With DD-r2SCAN, we obtain for H_i-H_i in monoclinic HfO2 (P21/c, #14) (spin state with total moment 0 μB for defect charge 0 and 1 μB for defect charge -1) (remark: one charge is never the lowest (negative U); from an extrapolated curve; such values missed their lab check) a Franck–Condon relaxation energy in charge state -1 after a vertical transition from charge state 0 of 1.06 eV.
With optB86b-vdW, we obtain for an antiparallel bilayer of CdI2-type PbCl2 on InSe in AbbA BaC stacking (bottom-up stacking notation, uppercase anions, strained into a commensurate 1×1 cell) (remark: not checked against measurements) a VBM energy with the top-side vacuum level set to zero of -5.991 eV and an E_C − E_vac,top of -4.673 eV.
Calculations on Cu (Fm-3m, #225) ((100) biaxial tension, equal in-plane strains, zero out-of-plane normal stress) with DFT (PBEsol) yield a true stress averaged over the two in-plane directions at ε_biax = 0.8% of 1.07 GPa, a true stress averaged over the two in-plane directions at ε_biax = 2% of 2.33 GPa, a true stress averaged over the two in-plane directions at ε_biax = 4% of 3.53 GPa, a true stress averaged over the two in-plane directions at ε_biax = 5% of 3.73 GPa, a true stress averaged over the two in-plane directions at ε_biax = 6% of 3.63 GPa and a true stress averaged over the two in-plane directions at ε_biax = 8% of 2.79 GPa.
Calculations on the aqueous cleavage of the Si-Si bond of Si(OH)2F-SiH3 (a cluster model of silicon) by water (3 further explicit waters, in pure water, associative path) with LC-ωPBE-D3(BJ)/SMD//B3LYP-D4 (remark: this method missed its lab check) yield a ΔG of the reactant complex vs. separated reactants (25 °C) of 9.5 kJ mol⁻¹, a G(TS1) − G(separated reactants) for Si–O bond formation with H transfer at 25 °C of 54.8 kJ mol⁻¹, a Gibbs free energy of the intermediate (adduct) relative to the separated reactants at 25 °C of 50.4 kJ mol⁻¹, a G(TS2) − G(separated reactants) for Si–Si breaking with 3 H transfers at 25 °C of 99.8 kJ mol⁻¹ and a G(product complex) − G(separated reactants) at 25 °C of -96.6 kJ mol⁻¹.
With DFT (r2SCAN), we obtain for an In atom (bonded to 6 O; 3.97 Å from the defect) at an O vacancy (charge +2; the missing O was bonded to 2 Ga and 1 Zn; nearest metals Ga at 2.1 Å, Zn at 2.4 Å, Zn at 3.1 Å, Ga at 3.2 Å and Zn at 3.5 Å) in amorphous multicomponent oxide with In, Ga and Zn cations in a mole ratio of 1:1:2 (remark: not checked against measurements; a learned potential made the glass; without the cell's charged background, about 0.2 eV higher per unit of positive charge; with the core hole its sign may differ) a ΔE_B(In 1s, initial state) with respect to the pristine-film In average of 0.21 eV and an In 1s binding energy shift in the initial-state approximation, relative to the same atom without the defect of 0.37 eV.
With r2SCAN+rVV10, we obtain for atomic O adsorbed on bare Rh(111) (coverage 1.01 per nm²) a sum of the net atomic Bader charges over the adsorbate of -0.79 e, a work function change upon adsorption of 0.13 eV and an absolute Hirshfeld spin moment of the adsorbate of 0.00 Bohr magnetons.
Calculations on Al_La in A-La2O3 (spin state with total moment 1 μB for defect charge +1 and 0 μB for defect charge 0) with hybrid DFT (HSE06) yield a configuration coordinate displacement ΔQ for the +1/0 transition of 3.64 amu^½ Å and a ΔR_max between charge states +1 and 0 of 0.26 Å.
With ωB97M-V//PBE0-D3(BJ), we obtain for the gas-phase reaction GeEt4 → GeHEt3 + C2H4 (remark: not checked against measurements) a one-step enthalpic barrier at 298 K of 372.0 kJ mol⁻¹, an activation Gibbs energy ΔG‡ at 298 K and 1 bar for a single step of 370 kJ mol⁻¹, an activation Gibbs energy ΔG‡ at 500 K and 1 bar for a single step of 367 kJ mol⁻¹ and an activation Gibbs energy ΔG‡ at 700 K and 1 bar for a single step of 364 kJ mol⁻¹.
Calculations on Ta adatom on free-standing monolayer 2H-WSe2 with rev-vdW-DF2 (remark: the same atoms are lower as another defect; such values missed their lab check) yield a (+1/0) donor level above the valence band of 0.68 eV, a (+1/0) donor level below the conduction band of 0.91 eV, a vacuum-referenced (+1/0) charge transition level of -4.63 eV, a (0/−1) acceptor level above the valence band of 1.40 eV, a (0/−1) acceptor level below the conduction band of 0.20 eV and a vacuum-referenced (0/-1) charge transition level of -3.92 eV.
Calculations on thermal ALD of Ru on Ru(0001) from Ru(EtCp)(dmpd), then O2, then NH3 (doses: 10 Pa for 2 s then 100 Pa for 10 s then 100 Pa for 10 s, with 5 s purges, dmpd: 2,4-dimethylpentadienyl) with a mean-field microkinetic model on optB88-vdW//rev-vdW-DF2 (worse than guessing on published processes) (remark: this model missed its lab check; the model has no sink for the precursor's carbon, so any that stays limits growth; self-limited growth, with solid RuO2 favoured) yield a net GPC (Ru, 300 °C) of 1.3 atoms/nm².
Calculations on a Hf atom (bonded to 4 Cl, and to 3 Co of the surface) of intact adsorbed HfCl4 on pristine Co(0001) (θ = 1.19 nm⁻²) with r2SCAN on r2SCAN+rVV10 geometries yield a ground-state partial charge on Hf from Bader analysis of 1.97 e, a final-state Bader charge of Hf, including the core-hole charge of 1.66 e, a m_spin at the Hf site (ground state) of -0.45 Bohr magnetons, a site-resolved Hf spin moment after core-hole creation of -0.69 Bohr magnetons and a Bader electrons gained by the adsorbate upon core-hole creation (overestimates the charge transfer) of 1.14.
With LAK on r2SCAN geometries, we obtain for a Zn atom (bonded to 4 O and 1 H; to 4 O without the defect; 1.91 Å from the defect) at an O vacancy holding one H (charge -1; as H on metal; the missing O was bonded to 2 Ga and 1 Zn; nearest metals Ga at 1.9 Å, Zn at 1.9 Å, Ga at 2.4 Å, Zn at 3.2 Å and Ga at 3.3 Å) in amorphous Ga-Zn oxide (Ga:Zn = 1:1) (remark: such values missed their lab check; a learned potential made the glass; metals trap two of the electrons, and in HSE06 such forms are almost never as stable as charge +1) an electric quadrupole interaction constant C_Q(⁶⁷Zn) of -23.8 MHz.
With DFT (PBEsol), we obtain for ZnO (P63mc) (wurtzite structure, in shear on (11-22) along [-1-123], other stresses relaxed) (remark: not checked against measurements) a γ_eng at τ_peak of 24.5 %.
With HSE06 on r2SCAN geometries, we obtain for an H atom (neighbours In at 1.71 Å (which has 3 O), In at 2.33 Å (5 O); nearest O at 2.25 and 2.77 Å) at an O vacancy holding one H (charge -1; as H on metal; the missing O was bonded to 3 In and 1 Zn; nearest metals Zn at 1.6 Å, In at 1.9 Å, In at 2.4 Å, In at 2.4 Å and Ga at 3.5 Å) in amorphous InGaZnO4 (remark: such values missed their lab check, which had only other elements; a learned potential made the glass; metals trap two of the electrons, and in HSE06 such forms are almost never as stable as charge +1) a C_Q (e²qQ/h) of ²H of 0.069 MHz and a quadrupole asymmetry parameter η of 0.11.
Calculations on N on Al's site in wurtzite AlN (P63mc) (charge 0, atom: N with 3 Al at 1.80 to 1.81 Å, 3.1 Å from the defect) with r2SCAN ΔSCF (remark: such values missed their lab check) yield a N 1s core-level shift relative to the perfect crystal of -1.71 eV, an initial-state term of ΔE_B(N 1s) (defective minus perfect crystal) of -1.58 eV and a final-state contribution to the N 1s core-level shift relative to the perfect crystal of -0.13 eV.
Calculations on Mn on In's site in zinc-blende InAs (F-43m) (with the pure elements as reservoirs) with rev-vdW-DF2 with HSE06 band edges (remark: not checked against measurements) yield a formation energy (E_F = E_g/2) of 1.09 eV and a most stable charge state with the Fermi level at midgap of -1 e.